First-principles data

pristine Cu(111) compared to a-SiO2 with a surface OH density of 4.1 per nm², initial uptake of HfCl4 after the inhibitor benzotriazole (100 Pa; a full layer wherever it stays), at 10 Pa precursor by transition-state theory on r2SCAN+rVV10 (no better than guessing on published processes) (remark: this method missed its lab check on sticking probabilities; first steps on ideal surfaces, not a film's selectivity; one patch of a glass that a learned potential made; the limits are for a further step that takes 1 s or no time; the slab has a lower form; this approach missed its lab check on selectivity; uptake on Cu(111) is rough; uptake on SiO2 may be too low) → lower limit of log10 of the uptake-rate ratio Cu(111)/SiO2 at 150 °C -39.0, lower limit of log10 of the uptake-rate ratio Cu(111)/SiO2 at 250 °C -32.9, lower limit of log10 of the uptake-rate ratio Cu(111)/SiO2 at 350 °C -29.6, orders of magnitude by which uptake on Cu(111) is faster than on SiO2 at 150 °C, upper limit -26.6, orders of magnitude by which uptake on Cu(111) is faster than on SiO2 at 250 °C, upper limit -20.5, orders of magnitude by which uptake on Cu(111) is faster than on SiO2 at 350 °C, upper limit -17.2